Computed values

When Nb2Ti3V4 in P-3m1 is calculated with HSE06, the theoretical band gap Eg is 0.0 eV.
When AlAu4Ag4 in Cm is calculated with HSE06, the theoretical band gap Eg is 0.0 eV.